HSE06 with spin-orbit coupling gives SrIr2P2 [#154] a HSE06 spin-splitting energy ΔE at the CBM of 140 meV, an energy gap Eg from the HSE06 hybrid functional with spin–orbit interaction of 0.52 eV, a valence-band-edge spin splitting calculated with HSE06 of 76 meV, an Eg^dir − Eg (HSE06+SOC) of 0.02 eV and a ΔE_valley (VBM, HSE06) of 76 meV. r2SCAN with the gap of HSE06, with independent particles predicts that BeGeAs2 [#122] has a largest principal refractive index at 1550 nm of 3.33. r2SCAN gives ScPt6Sn [#225] a theoretical density of 17.29 g cm⁻³, a decomposition energy (negative if stable) of 22 meV per atom, a cohesive energy per atom of 5.92 eV/atom and an electronic DOS g(EF) of 0.44 per eV per atom. r2SCAN predicts that ZrRu3C [#221] has an electron-phonon resistivity at 300 K of 11.5 micro-ohm cm. HSE06 predicts that Ag2HgSnSe3S [#8] has a theoretical VBM–CBM gap of 0.60 eV. r2SCAN gives HoNiO3 [Pnma] an incompressibility of 205 GPa. r2SCAN gives Co20Al3B6 [#225] a formation energy per atom of -0.20 eV/atom. strained cells' levels (r2SCAN, without spin-orbit coupling) predicts that CuHg2AlS4 [#82] has a deformation potential E_def of the valence band of 1.0 eV.